Calculated properties

Si(111):H with one H per top Si, etch step (*Si)3SiH + H2O(g) + H2O(g) → (*Si)3Si(OH) + H2(g) + H2O(g) (H2O replacing H, with a second H2O as the proton's relay), 1.15 nm² surface cell
functional: transition-state theory on rev-vdW-DF2//r²SCAN+rVV10
remark: r2SCAN+rVV10 missed its lab check on barriers
log10 k (k in s⁻¹) at 25 °C, starting from the adsorbed state: -6.7
log10 k (k in s⁻¹) at 250 °C, starting from the adsorbed state: 0.3
log10 k (k in s⁻¹) at 600 °C, starting from the adsorbed state: 3.9

amorphous SiO2 with 4.1 OH per nm², etch step (*O)3Si(OH) + HF(g) + H2O(g) → (*O)3SiF + H2O(g) + H2O(g) (HF replacing OH, with H2O as the proton's relay), at a site where one Si atom starts bonded to O at 1.59, O at 1.61, O at 1.64, O at 1.65 Å, 1.45 nm² cell
functional: transition-state theory on RPBE//r²SCAN+rVV10
remark: r2SCAN+rVV10 missed its lab check on barriers; one patch of a glass that a learned potential made; one site of one small amorphous model; the surface is metastable, as it has a lower form
log10 k (k in s⁻¹) at 25 °C, starting from the adsorbed state: -11.0
log10 k (k in s⁻¹) at 250 °C, starting from the adsorbed state: -1.3
log10 k (k in s⁻¹) at 600 °C, starting from the adsorbed state: 3.9